At the PBEsol+D3(BJ) level, substitutional Zn on the Li site in lithium hexafluoroantimonate (LiSbF6) (R-3) (1 in every 4 substituted) shows a theoretical largest eigenvalue gap in the neighborhood of the Fermi level of 4.195 eV and a theoretical gap between the highest occupied and lowest unoccupied levels of 0.000 eV.
At the HSE06 level, a neutral Cl vacancy in CuH3NCl (I213) (48-atom cell) (remark: doubtful) shows a theoretical largest eigenvalue gap in the neighborhood of the Fermi level of 1.121 eV.